Calculated properties

| Formula | Symmetry | Theory | Result |
|---|---|---|---|
| K2Ni2USe4 | P-1 | r2SCAN meta-GGA | average partial charge on potassium by Bader partitioning 0.80 e; average partial charge on nickel by Bader partitioning 0.35 e; average partial charge on uranium by Bader partitioning 1.89 e; average partial charge on selenium by Bader partitioning -1.05 e |
| tetragonal SrBa2BN3 | P4/mmm | r2SCAN meta-GGA | average partial charge on barium by Bader partitioning 1.35 e; average partial charge on strontium by Bader partitioning 1.50 e; average partial charge on boron by Bader partitioning 2.05 e; average partial charge on nitrogen by Bader partitioning -2.08 e |
| FrSr2Ta3O10 | P4/mmm | r2SCAN meta-GGA | average partial charge on francium by Bader partitioning 0.91 e; average partial charge on strontium by Bader partitioning 1.64 e; average partial charge on tantalum by Bader partitioning 2.97 e; average partial charge on oxygen by Bader partitioning -1.31 e |
| trigonal Al2NdGe2 | P-3m1 | r2SCAN meta-GGA | average partial charge on neodymium by Bader partitioning 1.47 e; average partial charge on aluminum by Bader partitioning 1.70 e; average partial charge on germanium by Bader partitioning -2.43 e |
| monoclinic Hg3Te2IBr | C2/m | r2SCAN+rVV10 | average partial charge on mercury by Bader partitioning 0.31 e; average partial charge on tellurium by Bader partitioning 0.09 e; average partial charge on iodine by Bader partitioning -0.52 e; average partial charge on bromine by Bader partitioning -0.59 e |
| hexagonal Ag3La5 | P63/mcm | r2SCAN meta-GGA | average partial charge on lanthanum by Bader partitioning 0.93 e; average partial charge on silver by Bader partitioning -1.55 e |
| trigonal U2BiCs3Se9 | P-3m1 | r2SCAN+rVV10 | average partial charge on cesium by Bader partitioning 0.81 e; average partial charge on bismuth by Bader partitioning 1.27 e; average partial charge on uranium by Bader partitioning 1.95 e; average partial charge on selenium by Bader partitioning -0.85 e |
| tetragonal SrBaSi | P4/nmm | r2SCAN meta-GGA | average partial charge on barium by Bader partitioning 1.15 e; average partial charge on strontium by Bader partitioning 1.22 e; average partial charge on silicon by Bader partitioning -2.37 e |
| monoclinic Au3SrBa5 | P2/m | r2SCAN meta-GGA | average partial charge on barium by Bader partitioning 0.96 e; average partial charge on strontium by Bader partitioning 0.99 e; average partial charge on gold by Bader partitioning -1.93 e |
| Ba2MgAu4Sb3 | P-4m2 | r2SCAN+rVV10 | average partial charge on barium by Bader partitioning 1.30 e; average partial charge on magnesium by Bader partitioning 1.49 e; average partial charge on gold by Bader partitioning -1.00 e; average partial charge on antimony by Bader partitioning -0.03 e |
| orthorhombic GaAg3Ba4 | Pmm2 | r2SCAN meta-GGA | average partial charge on barium by Bader partitioning 1.09 e; average partial charge on silver by Bader partitioning -1.09 e; average partial charge on gallium by Bader partitioning -1.10 e |
| tetragonal Pd4MnBa2As3 | P-4m2 | r2SCAN meta-GGA | average partial charge on barium by Bader partitioning 1.27 e; average partial charge on manganese by Bader partitioning 0.76 e; average partial charge on palladium by Bader partitioning -0.48 e; average partial charge on arsenic by Bader partitioning -0.46 e |
| rhombohedral YDy3Li4S8 | R-3m | r2SCAN meta-GGA | average partial charge on lithium by Bader partitioning 0.91 e; average partial charge on dysprosium by Bader partitioning 1.95 e; average partial charge on yttrium by Bader partitioning 2.02 e; average partial charge on sulfur by Bader partitioning -1.44 e |
| La4BiPS2 | P2/m | r2SCAN+rVV10 | average partial charge on lanthanum by Bader partitioning 1.60 e; average partial charge on bismuth by Bader partitioning -1.55 e; average partial charge on phosphorus by Bader partitioning -1.84 e; average partial charge on sulfur by Bader partitioning -1.51 e |
| hexagonal InAgCa | P-62m | r2SCAN meta-GGA | average partial charge on calcium by Bader partitioning 1.37 e; average partial charge on silver by Bader partitioning -1.01 e; average partial charge on indium by Bader partitioning -0.36 e |
| monoclinic Bi2GaIn7 | C2/c | r2SCAN+rVV10 | average partial charge on indium by Bader partitioning 0.14 e; average partial charge on gallium by Bader partitioning -0.32 e; average partial charge on bismuth by Bader partitioning -0.33 e |